α-quartz silicon dioxide, complex of P replacing Si and C replacing O (PSi–CO), ground-state configuration in each charge state
functional: DD-r2SCAN
remark: the supercell may bias an open shell's anisotropy; not checked against measurements
lowest principal elastic dipole moment at charge +1 and EF = Ev (positive sign: defect expands the lattice): -2.6 eV
middle of the three eigenvalues of the elastic dipole P, charge state q = +1, Fermi level pinned at the VBM, P > 0 for expansion: -1.4 eV
largest elastic dipole eigenvalue at charge +1, Fermi energy at the valence-band maximum (positive if the lattice expands): 3.9 eV

W monomer on Cu(111) with a quarter of the first-layer atoms replaced by Ti
functional: transition-state theory on r2SCAN+rVV10
remark: not checked against measurements; the adatom is metastable, as it's lower once it enters or rearranges the surface; the added element's arrangement is assumed; only a scale, as the barrier is under 3 kT
adatom hop rate per path along the easy diffusion direction at 100 °C: 6.2e+10 s⁻¹
adatom hop rate per path along the easy diffusion direction at 250 °C: 1.3e+11 s⁻¹
adatom hop rate per path along the easy diffusion direction at 400 °C: 2e+11 s⁻¹

self-trapped holes (a peroxide at charge +2) in amorphous Ga-Zn oxide (Ga:Zn = 1:1), average for sites at the top of the valence band, Fermi energy at the bottom of the conduction band, relative to the film without the defect
functional: HSE06 (relaxed in HSE06)
remark: a learned potential made the glass; not checked against measurements, and a related check on crystals missed
ΔEf (charge +2): 4.43 eV
ΔEf (charge +1): 2.54 eV

Zn at the coincidence interface of Mo(110) with bcc Ta(110), one solute atom per 0.63 nm², matched at 9:8 surface cells, rotated by 19.5°, Ta strained by 1.1% and 1.1%
functional: r2SCAN
remark: this method missed its lab check; an idealized interface, with no sites tried inside the Ta; an atom of the conductor has entered the other material
change in Griffith work of interfacial separation per solute atom (Rice-Wang, negative if embrittling), solute on the molybdenum fracture surface: -1.40 eV
segregation-induced change in ideal work of fracture per unit area, solute ending up on the Mo fracture surface: -0.36 J/m2

step Ru(acac)2(CO)2* → Ru(acac)(CO)2* + acac* on an Ru(10-15) slab carrying 5.9 preadsorbed Si per nm², 1.69 nm² cell, acac: acetylacetonate
functional: rev-vdW-DF2
remark: this method missed its lab check on clean surfaces' barriers; the clean surface was searched harder than the layer; DFT didn't follow the whole path; the clean surface's value is doubtful; it binds differently on the clean surface
transition-state energy relative to that on the clean surface, both referenced to the gas phase: 2.23 eV

β-ZrF4(-111), reaction Zr(NMe2)3* + F* → Zr vacancy + ZrF(NMe2)3(g) at a top Zr atom (originally bonded to 6 F), 1.80 nm² cell
functional: rev-vdW-DF2//r2SCAN+rVV10
remark: not checked against measurements; a state may be metastable
desorption energy (E_des) of the etch product: 2.14 eV

AlF3, recoiling F atom, α-AlF3 structure, bonded to 2 Al, 176-atom cell at 0 K, kicked along [-0.74 -0.26 1 0.58], 97° from pointing at a bonded neighbour, on a line that passes 0.1 Å from the F atom 2.9 Å ahead, one trajectory after a recoil of 24.8 eV
functional: r2SCAN molecular dynamics
excess potential energy over the defect-free crystal at t = 30.03 fs: 10.45 eV
excess potential energy over the defect-free crystal at t = 44.87 fs: 15.00 eV
excess potential energy over the defect-free crystal at t = 68.73 fs: 15.26 eV
excess potential energy over the defect-free crystal at t = 102.62 fs: 15.39 eV
excess potential energy over the defect-free crystal at t = 152.5 fs: 13.48 eV
excess potential energy over the defect-free crystal at t = 229.64 fs: 11.47 eV

hydroxylated monoclinic HfO2(-111), with 2.3 terminal OH and 2.3 bridging OH per nm², band of the bend of CH bonded to two C and Ru (mixed with the C-C stretch of CH bonded to two C and Ru; the 4th highest in wavenumber of 6 such; 2 modes per cell) at the reacting site after the step O-H* + RuCp2 → O-Ru(C5H5)* + CpH, 1.3 nm² cell
functional: r2SCAN+rVV10
remark: such values missed their lab check in r2SCAN+rVV10; the product may have lower forms
intensity-weighted centroid of the harmonic frequencies: 1006 cm-1
harmonic wavenumber ν̃ of the deuterated analogue (D instead of H): 778 cm-1

clean Ta(110) surface, surface Ta atom (bonded to H and 10 Ta, and to C of the adsorbate; level with the adsorbate-free surface's top heavy atom; one of 2 alike) beside intact adsorbed aniline, areal coverage of 0.81 per square nanometer
functional: r2SCAN on r2SCAN+rVV10 geometries
atoms-in-molecules (AIM) charge on Ta in the ground state: 0.08 e
final-state Bader charge of Ta, including the core-hole charge: -0.63 e

niobium disilicide (NbSi2) in P6222, Cu replacing Si (CuSi), rich limits from the elemental reference phases or the onset of spontaneous vacancy formation, neglecting secondary compound phases
functional: RPBE on r2SCAN geometries
remark: not checked against measurements
heat of solution of bulk copper at the Nb-rich limit: 0.29 eV
heat of solution of bulk copper at the Si-rich limit: 1.08 eV

tellurobismuthite (bismuth(III) telluride), Mn replacing Bi (MnBi), using elemental reference phases for the atomic chemical potentials
functional: rev-vdW-DF2 with HSE06 band edges
remark: not checked against measurements
formation energy ΔEf with the Fermi level at the center of the bandgap: 0.57 eV
most stable charge state with the Fermi level at midgap: -1 e

bare W(110), C atom (bonded to O and Co, and to 3 W of the surface; one of 2 alike) of intact adsorbed CoCp(CO)2, coverage 0.88 per nm²
functional: RPBE ΔSCF on r2SCAN+rVV10 geometries
remark: its lab check passed, but had no case like this; at best metastable, as a reacted form is lower
EB(C 1s) (EF = 0, calibrated to one experimental line): 284.65 eV